{"compound": "H/Si(111)", "system": "reaction Si3H8(g) + H* → SiH3* + Si2H6(g) (exchange with a surface group; the molecule's Si atom gives one of its own H atoms to the leaving group, and takes the surface's) at a surface Si atom, 1.15 nm² surface cell", "method": "r2SCAN+rVV10", "length of the new Si-Si bond in the product [Å]": 2.34, "length of the new Si-H bond in the product [Å]": 1.49}